α-cristobalite SiO2(101) with 4.9 single silanols per nm², reaction O-Ta(NMe2)4* → O-TaH(NMe2)3* + MeN=CH2 (β-hydride elimination; following O-H* + Ta(NMe2)5 → O-Ta(NMe2)4* + HNMe2; the grafted Ta is bonded to one O of the surface), 1.63 nm² cell by r2SCAN+rVV10 (remark: not checked against measurements; a lower path may exist; the saddle may be that of another motion) -> activation barrier 1.83 eV, reverse barrier (from the adsorbed products) 0.11 eV, overall barrier (largest rise from any state to a later one, desorption included) 2.24 eV
2×1-reconstructed Ge(001), otherwise H-terminated, reaction C2H5* → H* + C2H4(g) (β-hydride elimination; the group's β H atom goes to the Ge atom that bore the alkyl) at the two atoms of one dimer (Ge-C2H5 and Ge-H), slab model with a 2.56 nm² lateral cell by r2SCAN+rVV10 (remark: not checked against measurements; a lower path may exist; other bonds change too) -> activation barrier 3.44 eV, reverse barrier (from the adsorbed products) 0.86 eV
amorphous Si3N4 surface bearing 4.3 fluorine atoms and 4.3 NH groups per square nanometer, etch step (*N)3SiF + CF4(g) → (*N)2SiF2 + *N(CF3) (CF4 breaking the Si-N back bond), Si site, starting coordination 1 F (1.58 Å) + 3 N (1.73, 1.77, 1.80 Å), rupture of the 1.73 Å bond, lateral cell area 1.16 nm² by HSE06-D3(BJ)//r2SCAN+rVV10 (remark: r2SCAN+rVV10 missed its lab check on barriers; a lower path may exist; a structure isn't fully relaxed; its edge-sharing tetrahedra may be unusually reactive; its electronic state is in doubt; one patch of a glass that a learned potential made; one site of one small amorphous model; the surface is metastable, as it has a lower form) -> activation barrier (from the adsorbed state) 4.14 eV, transition-state energy (relative to the separated reactants) 3.91 eV, reverse barrier 3.01 eV, overall barrier (largest rise from any state to a later one) 4.14 eV
clean GaAs(111)B-2×2, reaction Ga(C2H5)3(g) → Ga(C2H5)2* + C2H5* (dissociative adsorption) at two atoms of one trimer (bare As and bare As), 1.66 nm² cell by rev-vdW-DF2//r2SCAN+rVV10 (remark: r2SCAN+rVV10 missed its lab check on barriers) -> activation barrier (from the adsorbed state) 1.21 eV, transition-state energy (relative to the separated reactants) 0.50 eV, overall barrier (largest rise from any state to a later one) 1.21 eV
(100)-(2×1) Si0.5Ge0.5 with one Cl on each dimer atom, etch step (*Ge)2(*GeCl)SiCl + Cl(g) → (*Ge)(*GeCl)SiCl2 + *Ge• (Cl• breaking the Si-Ge back bond, from the Si side), 1.22 nm² cell, Si site starting with one 2.04 Å bond to Cl and 2.38, 2.39 and 2.46 Å bonds to Ge by HSE06-D3(BJ)//r2SCAN+rVV10 (remark: this method missed its lab check on barriers; one random arrangement of the alloy; semilocal DFT tends to lower or remove radicals' barriers; the saddle may be that of another motion) -> activation barrier (from the adsorbed state) 0.02 eV
otherwise clean (001) surface of InAs in the β2(2×4) structure, reaction H2(g) + Cl* → H* + HCl(g) (exchange with a surface group; the molecule's H atom bonds to the surface group's Cl atom, and the rest of the molecule stays on the surface) at a surface In atom at the trench's edge, adjacent As-H group, surface supercell of 2.96 nm² by RPBE//r2SCAN+rVV10 (remark: not checked against measurements) -> activation barrier (from the adsorbed state) 1.37 eV, transition-state energy (relative to the separated reactants) 1.39 eV, reverse barrier (from the adsorbed products) 0.13 eV, overall barrier (largest rise from any state to a later one, desorption included) 1.39 eV
hydroxylated In2O3(111) (bixbyite) carrying 3.4 bridging OH groups per nm², etch step *In + *OH + HBr(g) → *In-Br + H2O(g) (HBr turning OH into H2O), simulation box with 1.78 nm² in-plane area by r2SCAN+rVV10 (remark: not checked against measurements; no saddle was found) -> activation barrier (from the start of the path) 0.00 eV
Si(100)-(2×1):H,OH in which every dimer carries one OH and one H and every OH sits on the same side of the row, etch step (*Si)2(*SiH)Si(OH) + HBr(g) → (*Si)2(*SiH)SiBr + H2O(g) (HBr replacing OH), periodic surface cell, 1.18 nm² in area by rev-vdW-DF2//r2SCAN+rVV10 (remark: r2SCAN+rVV10 missed its lab check on barriers; a higher saddle may lie on the way; the saddle covers only a later part of the step; the surface is metastable, as it has a lower form) -> activation barrier (from the adsorbed state) 0.43 eV